When the (331) surface plane of ScB12 (space group No. 225) is calculated with DFT-r2SCAN, the work function Φ is 4.2 eV.
We ran DFT-r2SCAN on the (01-12) surface plane of Ca2Mg2Cu3Zn12 (space group No. 166) and found that its work function Φ is 3.7 eV.
We ran DFT-r2SCAN on the (201) surface of CaPb5 (space group Cmmm) and found that its work function Φ is 3.7 eV.
We ran DFT-r2SCAN on the (201) surface plane of Mo6IrGe (space group No. 200) and found that its work function Φ is 4.3 eV.
We ran DFT-r2SCAN on the (210) surface of Ba2HfTaO6 (space group Fm-3m) and found that its work function Φ is 1.8 eV.
When the (221) surface plane of L12 Cu3Zn is calculated with DFT-r2SCAN, the work function Φ is 4.6 eV.
When the (111) surface plane of ordered PtHg0.2Zn0.8 (space group No. 83) is calculated with DFT-r2SCAN, the work function Φ is 4.8 eV.
When the (110) surface plane of MnSiB (space group No. 107) (nonmagnetic calculation) is calculated with DFT-r2SCAN, the work function Φ is 4.3 eV.
We ran DFT-r2SCAN on the (112) surface plane of Ni9Pt (space group No. 139) and found that its work function Φ is 4.6 eV.
We ran DFT-PBEsol on the (001) surface plane of TiPdPb (space group No. 62) and found that its work function Φ is 4.1 eV.
When the (10-13) surface of RhB (space group P63/mmc) is calculated with DFT-r2SCAN, the work function Φ is 4.8 eV.
When the (10-14) surface plane of Re3C (space group No. 167) is calculated with DFT-r2SCAN, the work function Φ is 4.5 eV.